First-principles data

Calculations on cubic PZO (initial space group: Pm-3m) with LDA yield a theoretical minimum direct energy gap of 2.323 eV.